Calculated properties

formula  space group  system  functional  remark  result
bare Ni(111)  -  ordered monolayer of the phosphonic acid C11H23O3P (R-PO(OH)2 → RPO3H* + ½ H2, R = undec-10-enyl)  rev-vdW-DF2  not checked against measurements; a small difference, which magnifies errors  reaction energy per added molecule (on going from 3.21 to 3.85 per nm², negative if favourable) -2.0 eV; reaction energy per added molecule (on going from 3.85 to 4.81 per nm², negative if favourable) -2.6 eV
amorphous Ga2O3  -  Ga atom (bonded to 4 O at 1.80 to 1.85 Å) (the lower in coupling of 2 such), defect-free, quenched sample 6  LAK on r2SCAN geometries  such values missed their lab check; a learned potential made the glass  quadrupole coupling C_Q of ⁷¹Ga -12.2 MHz
clean p(2×2)-reconstructed Si₀.₅Ge₀.₅(100) surface with asymmetric dimers  -  reacted O3 (split into 3 × O (on Si)), adsorbed at an areal density of 0.82/nm²  r2SCAN on r2SCAN+rVV10 geometries  one random arrangement of the alloy; other products may be lower  shift of the vacuum level by the adsorbate (relative to the adsorbate-free surface) -0.01 eV
surface reaction RuCl₂(CO)₃* → RuCl(CO)₃* + Cl* on CsCl-type RuSi (110), Ru/Si-terminated, carrying 4.1 I per nm² beforehand  -  cell cross-section 0.97 nm^2  optB88-vdW//rev-vdW-DF2  the same calculation in rev-vdW-DF2 missed its lab check on clean surfaces' barriers  activation barrier from the adsorbed reactant 0.81 eV
gaseous PtCl(CO)2  -  name: dicarbonylchloroplatinum  binary-encounter-Bethe (BEB) theory on G0W0 levels//ωB97X-D3(BJ)  not checked against measurements  peak total electron-impact ionization cross section 15.6 Å²; electron energy at the peak of the ionization cross section 80 eV
gas-phase oxidative addition Rh(C₂H₄)(acac) + HF → RhH(C₂H₄)(acac)F  -  acac: acetylacetonate  ωB97X-D3(BJ)  a species has a lower, rearranged form  Hirshfeld charge on the Rh in the product 0.49 e
ZnO(101̄0) (wurtzite), hydroxylated, with 3.0 terminal OH/nm², 3.0 bridging OH/nm² and 3.0 H₂O/nm²  -  C atom (in C9H24HfN3; bonded to 3 H and N; 1.7 Å above the adsorbate-free surface's top heavy atom; one of 2 alike) of the adsorbed product of the step O-H* + Hf(NEtMe)4 → O-Hf(NEtMe)3* + HNEtMe, adsorbed at an areal density of 0.75/nm²  HSE06 ΔSCF on r2SCAN+rVV10 geometries  its lab check passed, but had no case like this; the product may have lower forms  core-level C 1s binding energy (from the vacuum level of the adsorbate-free surface, calibrated to one measured line) 289.63 eV
Ru diffusion along the coincident-site Cu(111)/Si₃N₄(0001) heterointerface (β-Si₃N₄)  -  9:1 surface unit cells, twist angle 0°, in-plane strain in Si₃N₄ of -0.3% and -0.3%  r²SCAN  this method missed its lab check; an idealized interface  energy of the substitutional Ru above the most stable state of Ru there 0.00 eV; energy of the pair of substitutional Ru and a vacancy on Cu sites above the most stable state of Ru there 0.69 eV; energy of the Ru interstitial or interstitialcy above the most stable state of Ru there 0.43 eV
hydroxylated α-Al₂O₃ (0001) facet with bridge-bonded OH at a surface concentration of 15.3/nm²  -  In atom (bonded to 3 I, and to 3 O of the surface) of intact adsorbed InI3, adsorbed at an areal density of 0.73/nm²  r2SCAN on r2SCAN+rVV10 geometries  -  Bader charge of In (ground state) 1.51 e; Bader charge of In (with the core hole, counting its charge) 1.74 e; adsorbate's gain of Bader electrons with the core hole (which overstates the charge transfer) 0.21
a-InGaZnO₄ with 6.9 surface OH sites per nm²  -  band of the bend of OH bonded to Ga and In (one mode per cell) at the reacting site before the step O-H* + TiCl4 → O-TiCl3* + HCl, supercell cross-section 1.2 nm²  GGA-PBEsol  not checked against measurements; one small patch, and a learned potential made the glass  infrared intensity (per cell, field normal to the surface) 6.8 km/mol
gas-phase dissociative ionization e⁻ + IrCp(CO)(thf) → IrCp(thf)⁺ + CO + 2 e⁻  -  thf: tetrahydrofuran  r2SCAN-D4//ωB97X-D3(BJ)  not checked against measurements  thermochemical threshold energy at 0 K 8.41 eV
anatase TiO₂  -  Co_Ti, N↑ − N↓ equivalent to 3 μB at q = +2 and 2 μB at q = +1, higher-lying local minimum at q = +1  DD-r2SCAN  the same atoms are lower as another defect; the spin is unsure  mass-weighted displacement ΔQ between the charge states (+2/+1) 1.58 amu^½ Å; largest displacement of an atom between the charge states (+2/+1) 0.09 Å
low quartz (SiO₂)  -  Al_Si–Hᵢ, spin state with total moment 1 μB for defect charge -1 and 0 μB for defect charge -2  r²SCAN  one charge is never the lowest (negative U); the pair isn't bound at some charges  mass-weighted displacement ΔQ between the charge states (-1/-2) 4.46 amu^½ Å; largest displacement of an atom between the charge states (-1/-2) 1.19 Å
amorphous multicomponent oxide with In, Ga and Zn cations in a mole ratio of 4:1:1  -  In atom (bonded to 5 O; 2.48 Å from the defect) at interstitial H (charge -1; as H on metal; nearest metals Ga at 1.6 Å, Zn at 1.8 Å, In at 2.5 Å, Zn at 2.7 Å and Ga at 3.1 Å)  r²SCAN  not checked against measurements; a learned potential made the glass; usually not the lowest form at this charge; includes a lasting rearrangement of the glass; without the cell's charged background, about 0.2 eV higher per unit of positive charge; with the core hole its sign may differ  initial-state In 1s binding-energy shift (relative to its element's mean in the defect-free film) 0.45 eV; initial-state In 1s binding-energy shift (relative to the same atom without the defect) 0.09 eV
BiSbTe₃  P2/m  Mo_Bi, ordered alloy  HSE06  -  distance from the Mo atom to its nearest neighbour, Te (charge 0) 2.83 Å; displacement of the Mo atom from the lattice site (charge 0) 0.27 Å
alpha-GeSe  Pnma  interstitial Pd  r2SCAN+rVV10 with HSE06 band edges  a lower state may be missing; a further charge may be stable  lowest stable charge 0.00 e